(101) cleavage of TiAl₃ (space group I4/mmm) (D022 structure, cut plane spacing 0.87 Å, both fracture faces Al-terminated) was studied in r²SCAN (remark: r2SCAN probably overstates the clean faces' magnetism), where its maximum atomic moment m_max at a rigid cleavage opening of 1.4 Å equals 0.58 Bohr magnetons, its maximum atomic moment m_max at a rigid cleavage opening of 1.9 Å equals 0.71 Bohr magnetons, its maximum atomic moment m_max at a rigid cleavage opening of 2.6 Å equals 0.75 Bohr magnetons, its maximum atomic moment m_max at a rigid cleavage opening of 3.6 Å equals 0.75 Bohr magnetons and its largest site magnetic moment with the two halves moved rigidly far apart equals 0.76 Bohr magnetons.